DFT results

Measurements on CuBr (F-43m) find a C11 of 43.5 GPa, a C12 of 34.9 GPa and a C44 of 14.7 GPa. According to DFT (PBEsol), γ-CuBr (F-43m) has a Hill-averaged shear modulus G_H of 12.49 GPa, an aggregate Young's modulus Y (VRH) of 34.83 GPa, an elastic stiffness c11 of 64.24 GPa, an elastic stiffness c12 of 50.35 GPa and an elastic stiffness c44 of 18.49 GPa.
At the PET-OMAD-S (machine-learned potential) level, Ga4PAs3 (I-42m) shows a Hill-averaged shear modulus G_H of 38.69 GPa, an aggregate Young's modulus Y (VRH) of 97.36 GPa, an elastic stiffness c11 of 101.3 GPa, an elastic stiffness c12 of 50.18 GPa, an elastic stiffness c13 of 49.85 GPa and an elastic stiffness c33 of 101.4 GPa.
According to PET-OMAD-S (machine-learned potential), BeGeAs2 (I-42d) has a Hill-averaged shear modulus G_H of 46.85 GPa, an aggregate Young's modulus Y (VRH) of 114.8 GPa, an elastic stiffness c11 of 112.5 GPa, an elastic stiffness c12 of 47.44 GPa, an elastic stiffness c13 of 47.76 GPa and an elastic stiffness c33 of 114.8 GPa.
At the PET-OMAD-S (machine-learned potential) level, NbSi4C5 (I-4m2) shows a Hill-averaged shear modulus G_H of 92.03 GPa, an aggregate Young's modulus Y (VRH) of 240.3 GPa, an elastic stiffness c11 of 409.2 GPa, an elastic stiffness c12 of 52.59 GPa, an elastic stiffness c13 of 146.2 GPa and an elastic stiffness c33 of 348.3 GPa.
According to DFT (PBEsol), Cd2Be2SeS3 (Pm) has a Hill-averaged shear modulus G_H of 31.32 GPa, an aggregate Young's modulus Y (VRH) of 81.79 GPa, a Poisson's ratio ν_H in the Hill approximation of 0.306, a speed of sound (longitudinal, polycrystalline) of 5.013 km s⁻¹ and a polycrystalline shear wave velocity of 2.652 km s⁻¹.
According to PET-OMat-S (machine-learned potential), the Mg-Zr-Pd-Al compound MgZrPdAl (F-43m) has a Hill-averaged shear modulus G_H of 37.05 GPa, an aggregate Young's modulus Y (VRH) of 98.81 GPa, an elastic stiffness c11 of 121.0 GPa, an elastic stiffness c12 of 87.93 GPa, an elastic stiffness c44 of 63.04 GPa and a Poisson's ratio ν_H in the Hill approximation of 0.334.
At the SevenNet-l3i5 (machine-learned potential) level, the Y-Sc-Au compound YScAu (I4mm) shows a Hill-averaged shear modulus G_H of 18.36 GPa, an aggregate Young's modulus Y (VRH) of 49.32 GPa, an elastic stiffness c11 of 84.20 GPa, an elastic stiffness c12 of 49.46 GPa, an elastic stiffness c13 of 41.87 GPa and an elastic stiffness c33 of 54.37 GPa.
According to PET-MAD-S 1.6 (machine-learned potential), ZnAuCsTeSe (C2/m) has a Hill-averaged shear modulus G_H of 8.20 GPa, an aggregate Young's modulus Y (VRH) of 21.66 GPa, a maximum phonon frequency at Γ (simulation cell) of 215.4 cm^-1, a mixing enthalpy with respect to Cmme CsAuZnSe2 and Cmme CsAuZnTe2 of 6.458 meV per atom, a Poisson's ratio ν_H in the Hill approximation of 0.321 and a speed of sound (longitudinal, polycrystalline) of 2.236 km s⁻¹.